Simulation summary

| compound | space group | case | functional | remark | result |
|---|---|---|---|---|---|
| bixbyite In2O3 | - | Gd on the In site, 24d site, 6-fold O coordination, mean distance 2.19 Å | r2SCAN meta-GGA | - | gadolinium Bader net charge at a total defect charge of 0 2.19 e |
| zinc-blende SiC | - | Gd on the Si site | r2SCAN meta-GGA | this charge state isn't settled | gadolinium Bader net charge at a total defect charge of +2 1.74 e |
| 2H-MoS2 | P63/mmc | Gd on the Mo site | r2SCAN+rVV10 | this charge state isn't settled | gadolinium Bader net charge at a total defect charge of -1 1.60 e |
| tungstenite (WS2) | P63/mmc | Gd on the W site | r2SCAN+rVV10 | this charge state isn't settled | gadolinium Bader net charge at a total defect charge of 0 1.61 e; gadolinium Bader net charge at a total defect charge of -1 1.59 e |